First-principles data

When a C atom (in C2H5Zn; bonded to 2 H, C and Zn) of the adsorbed product of the step O-H* + ZnEt2 → O-ZnEt* + C2H6 on chlorinated α-Al2O3(0001) surface holding 5.1 bridging OH and 5.1 terminal Cl per nm² (surface coverage 0.73 nm⁻²) is calculated with r²SCAN on r²SCAN+rVV10 geometries (remark: the product may have lower forms), the net Bader charge of the carbon atom in the ground state is -0.26 e, the Bader charge on C in the core-hole state, including the charge of the hole is -1.15 e and the gain in QTAIM electron population of the adsorbate due to the core hole (exaggerates the charge transfer) is 0.20.
When the first intermediate in the aqueous cleavage of the Si-Si bond of Si(OH)F-Si on an edge of a ten-atom cage cut from silicon and capped with H, as on a (100) face (a cluster model of silicon) by OH⁻ with N(CH3)4⁺ (3 further explicit waters, etchant at 1 mol/L, its parts already together, associative path; at this point: adduct) is calculated with ωB97M-V/SMD//B3LYP-D4, the Wiberg bond index of the Si–Si bond to the leaving group is 0.88, the IAO net charge q(Si) of the central atom is 1.18 e and the IAO charge on the leaving Si is -0.03 e.
When Mn substituting for Ge at the Lomer dislocation in Ge (Fd-3m) (Burgers vector 1/2⟨110⟩, line along ⟨110⟩, glide plane (001), core structure: 5/7 ring, one defect per 16.1 Å of line) is calculated with HSE06 on r²SCAN geometries (remark: not checked against measurements; an electronic state is unsure; the crystal between the cell's cores is strongly sheared), the ground-state charge of the core-segregated defect, Fermi level 12% of the gap above the valence band edge is -2 e, the equilibrium charge state q in the bulk for EF = E_VBM + 12% of Eg is 0.00 e, the Fermi level above the bulk VBM at which the defect in the bulk changes between charge states +1 and 0 is 0.00 eV, the Fermi level above the bulk VBM at which the defect in the bulk changes between charge states 0 and -1 is 0.16 eV and the Fermi level above the bulk VBM at which the defect in the bulk changes between charge states -1 and -2 is 0.33 eV.
We ran binary-encounter-Bethe (BEB) theory on G0W0 levels//ωB97X-D3(BJ) on gaseous BH3 (name: borane) (remark: not checked against measurements) and found that its 15 eV total electron ionisation (EI) cross-section is 0.270 Å², its 20 eV total electron ionisation (EI) cross-section is 1.09 Å², its 30 eV total electron ionisation (EI) cross-section is 2.30 Å², its 50 eV total electron ionisation (EI) cross-section is 3.12 Å², its 70 eV total electron ionisation (EI) cross-section is 3.23 Å² and its 100 eV total electron ionisation (EI) cross-section is 3.06 Å².